Computed values

the aqueous equilibrium [Ni(H2O)6]²⁺ + C2H2N3⁻ ⇌ [Ni(C2H2N3)(H2O)5]⁺ + H2O (ligand, in any protonation state: 1,2,4-triazole) was studied in ωB97M-V/SMD//B3LYP-D4 with no outer waters (remark: this method missed its lab check; the method's mean absolute error on like measurements is 8.1 log units), where its common logarithm of the equilibrium binding constant at 25 °C equals 10.6 and its ΔrG⦵(25 °C) equals -60.7 kJ/mol.

Within ωB97M-V/SMD//B3LYP-D4 with 12 explicit outer waters, the aqueous complexation reaction [Cu(H2O)6]2+ + C2H3N3 = [Cu(C2H3N3)(H2O)5]2+ + H2O (ligand, in any protonation state: 1,2,3-triazole) (remark: this method missed its lab check; the method's mean absolute error on like measurements is 1.8 log units) is found to have a common logarithm of the equilibrium binding constant at 25 °C of 2.9 and a ΔrG⦵(25 °C) of -16.7 kJ/mol.

Within PBE0-D3(BJ)/SMD//B3LYP-D4 with 12 explicit outer waters, the displacement of 2 H2O from aqueous [Ga(H2O)6]³⁺ by one C6H4NO2⁻ anion to form [Ga(C6H4NO2)(H2O)4]²⁺ (ligand, in any protonation state: picolinate) (remark: the same calculation in ωB97M-V/SMD missed its lab check; the method's mean absolute error on like measurements is 2.2 log units) is found to have a common logarithm of the equilibrium binding constant at 25 °C of 7.9.

the complexation equilibrium [ZrCl5(H2O)]⁻(aq) + Cl⁻(aq) ⇌ [ZrCl6]²⁻(aq) + H2O was studied in r²SCAN-D4/SMD//B3LYP-D4 with no outer waters (remark: the same calculation in ωB97M-V/SMD missed its lab check; the method's mean absolute error on like measurements is 8.8 log units), where its common logarithm of the equilibrium binding constant at 25 °C equals 4.5.

the aqueous equilibrium [In(H2O)6]³⁺ + C2H7NO ⇌ [In(C2H7NO)(H2O)4]³⁺ + 2 H2O (ligand, in any protonation state: ethanolamine) was studied in r²SCAN-D4/SMD//B3LYP-D4 with no outer waters (remark: the same calculation in ωB97M-V/SMD missed its lab check; the method's mean absolute error on like measurements is 8.8 log units), where its common logarithm of the equilibrium binding constant at 25 °C equals 8.6.

Within ωB97M-V/SMD//B3LYP-D4 with no outer waters, the ligand exchange [Pb(H2O)6]²⁺ + H2PO4⁻ ⇄ [Pb(H2PO4)(H2O)4]⁺ + 2 H2O in aqueous medium (ligand, in any protonation state: phosphate) (remark: this method missed its lab check; the method's mean absolute error on like measurements is 8.1 log units) is found to have a common logarithm of the equilibrium binding constant at 25 °C of 5.5 and a ΔrG⦵(25 °C) of -31.3 kJ/mol.

Within PBE0-D3(BJ)/SMD//B3LYP-D4 with 12 explicit outer waters, the aqueous equilibrium [Cu(H2O)6]²⁺ + C3H5O3⁻ ⇌ [Cu(C3H5O3)(H2O)4]⁺ + 2 H2O (ligand, in any protonation state: L-lactate) (remark: the same calculation in ωB97M-V/SMD missed its lab check; the method's mean absolute error on like measurements is 2.2 log units) is found to have a common logarithm of the equilibrium binding constant at 25 °C of 5.3.

the ligand exchange [Fe(H2O)6]²⁺ + C5H7O2⁻ ⇄ [Fe(C5H7O2)(H2O)4]⁺ + 2 H2O in aqueous medium (ligand, in any protonation state: acetylacetonate) was studied in PBE0-D3(BJ)/SMD//B3LYP-D4 with no outer waters (remark: the same calculation in ωB97M-V/SMD missed its lab check; the method's mean absolute error on like measurements is 8.8 log units), where its common logarithm of the equilibrium binding constant at 25 °C equals 15.3.

Within r²SCAN-D4/SMD//B3LYP-D4 with no outer waters, the aqueous complexation reaction [Zn(C3H4N2)(H2O)5]2+ + C3H4N2 = [Zn(C3H4N2)2(H2O)4]2+ + H2O (ligand, in any protonation state: imidazole) (remark: the same calculation in ωB97M-V/SMD missed its lab check; the method's mean absolute error on like measurements is 8.8 log units) is found to have a common logarithm of the equilibrium binding constant at 25 °C of 2.5.

Within ωB97M-V/SMD//B3LYP-D4 with no outer waters, the aqueous complexation reaction [Fe(H2O)6]2+ + NH2OH = [Fe(NH2OH)(H2O)5]2+ + H2O (ligand, in any protonation state: hydroxylamine) (remark: this method missed its lab check; the method's mean absolute error on like measurements is 8.1 log units) is found to have a common logarithm of the equilibrium binding constant at 25 °C of 1.1 and a ΔrG⦵(25 °C) of -6.4 kJ/mol.

the displacement of H2O from [In(H2O)6]³⁺ by CH5N to form [In(CH5N)(H2O)5]³⁺ in aqueous solution (ligand, in any protonation state: methylamine) was studied in PBE0-D3(BJ)/SMD//B3LYP-D4 with 12 explicit outer waters (remark: the same calculation in ωB97M-V/SMD missed its lab check; the method's mean absolute error on like measurements is 2.2 log units), where its common logarithm of the equilibrium binding constant at 25 °C equals 6.2.

Within r²SCAN-D4/SMD//B3LYP-D4 with 12 explicit outer waters, the anation of [Mo(H2O)6]³⁺ by NO3⁻ in aqueous medium to yield [Mo(NO3)(H2O)5]²⁺ and H2O (ligand, in any protonation state: nitrate) (remark: the same calculation in ωB97M-V/SMD missed its lab check; the method's mean absolute error on like measurements is 1.9 log units) is found to have a common logarithm of the equilibrium binding constant at 25 °C of 3.1.

Within PBE0-D3(BJ)/SMD//B3LYP-D4 with 12 explicit outer waters, the anation of aqueous [Ni(H2O)6]²⁺ by Cl⁻ yielding [NiCl(H2O)5]⁺ + H2O (remark: the same calculation in ωB97M-V/SMD missed its lab check; the method's mean absolute error on like measurements is 2.2 log units) is found to have a common logarithm of the equilibrium binding constant at 25 °C of 0.1.

Within PBE0-D3(BJ)/SMD//B3LYP-D4 with no outer waters, the aqueous equilibrium [La(H2O)9]³⁺ + Cl⁻ ⇌ [LaCl(H2O)7]²⁺ + 2 H2O (remark: the same calculation in ωB97M-V/SMD missed its lab check; the method's mean absolute error on like measurements is 8.8 log units) is found to have a common logarithm of the equilibrium binding constant at 25 °C of 5.1.

the aqueous equilibrium [Ru(NH3)2(H2O)4]³⁺ + NH3 ⇌ [Ru(NH3)3(H2O)3]³⁺ + H2O was studied in ωB97M-V/SMD//B3LYP-D4 with no outer waters (remark: this method missed its lab check; the method's mean absolute error on like measurements is 8.1 log units), where its common logarithm of the equilibrium binding constant at 25 °C equals 9.8 and its ΔrG⦵(25 °C) equals -55.9 kJ/mol.

Within DLPNO-CCSD(T)/CBS//B3LYP-D4 plus ωB97M-V/SMD solvation with no outer waters, the displacement of H2O from [In(H2O)6]³⁺ by C2H3N to form [In(C2H3N)(H2O)5]³⁺ in aqueous solution (ligand, in any protonation state: acetonitrile) (remark: the same calculation in ωB97M-V/SMD missed its lab check; the method's mean absolute error on like measurements is 9.5 log units) is found to have a common logarithm of the equilibrium binding constant at 25 °C of -2.3.

[Ga(H2O)6]³⁺(aq) + C3H10N2(aq) ⇌ [Ga(C3H10N2)(H2O)4]³⁺(aq) + 2 H2O (ligand, in any protonation state: 1,3-diaminopropane) was studied in LC-ωPBE-D3(BJ)/SMD//B3LYP-D4 with no outer waters (remark: the same calculation in ωB97M-V/SMD missed its lab check; the method's mean absolute error on like measurements is 8.8 log units), where its common logarithm of the equilibrium binding constant at 25 °C equals 20.3.

the aqueous-phase ligand exchange [Cu(C2H3O2)(H2O)] + C2H3O2⁻ ⇌ [Cu(C2H3O2)2]⁻ + H2O (ligand, in any protonation state: acetate) was studied in PBE0-D3(BJ)/SMD//B3LYP-D4 with 12 explicit outer waters (remark: the same calculation in ωB97M-V/SMD missed its lab check; the method's mean absolute error on like measurements is 2.2 log units), where its common logarithm of the equilibrium binding constant at 25 °C equals 1.2.

Within ωB97M-V/SMD//B3LYP-D4 with no outer waters, [Ni(H2O)6]²⁺ + HS⁻ = [Ni(HS)(H2O)5]⁺ + H2O (aqueous) (ligand, in any protonation state: sulfide) (remark: this method missed its lab check; the method's mean absolute error on like measurements is 8.1 log units) is found to have a common logarithm of the equilibrium binding constant at 25 °C of 10.6 and a ΔrG⦵(25 °C) of -60.4 kJ/mol.

[Ni(H2O)6]²⁺ + C4H5NO4²⁻ = [Ni(C4H5NO4)(H2O)3] + 3 H2O (aqueous) (ligand, in any protonation state: L-aspartate) was studied in ωB97M-V/SMD//B3LYP-D4 with no outer waters (remark: this method missed its lab check; the method's mean absolute error on like measurements is 8.1 log units), where its common logarithm of the equilibrium binding constant at 25 °C equals 22.6 and its ΔrG⦵(25 °C) equals -129.1 kJ/mol.

the displacement of 2 H2O from aqueous [Bi(H2O)8]³⁺ by one C2H3O2⁻ anion to form [Bi(C2H3O2)(H2O)6]²⁺ (ligand, in any protonation state: acetate) was studied in ωB97M-V/SMD//B3LYP-D4 with 12 explicit outer waters plus a DLPNO-CCSD(T) correction found without them (remark: the same calculation in ωB97M-V/SMD missed its lab check; the method's mean absolute error on like measurements is 2.3 log units; a structure keeps a stray imaginary mode), where its common logarithm of the equilibrium binding constant at 25 °C equals 6.6.

Within LC-ωPBE-D3(BJ)/SMD//B3LYP-D4 with no outer waters, the aqueous equilibrium [Fe(H2O)6]³⁺ + C6H4N3⁻ ⇌ [Fe(C6H5N3)(OH)(H2O)4]²⁺ + H2O (ligand, in any protonation state: benzotriazole) (remark: the same calculation in ωB97M-V/SMD missed its lab check; the method's mean absolute error on like measurements is 8.8 log units) is found to have a common logarithm of the equilibrium binding constant at 25 °C of 22.4.

the reaction [Fe(H2O)6]³⁺ + C2H2O2S²⁻ ⇌ [Fe(C2H2O2S)(H2O)4]⁺ + 2 H2O in aqueous solution (ligand, in any protonation state: thioglycolate) was studied in r²SCAN-D4/SMD//B3LYP-D4 with 12 explicit outer waters (remark: the same calculation in ωB97M-V/SMD missed its lab check; the method's mean absolute error on like measurements is 1.9 log units; a ligand is largely a radical, so the oxidation state is only formal), where its common logarithm of the equilibrium binding constant at 25 °C equals 18.7.

Within ωB97M-V/C-PCM//B3LYP-D4 with no outer waters, the aqueous complexation reaction [Pb(NH3)4(H2O)]2+ + NH3 = [Pb(NH3)5]2+ + H2O (remark: the same calculation in ωB97M-V/SMD missed its lab check) is found to have a common logarithm of the equilibrium binding constant at 25 °C of 0.1.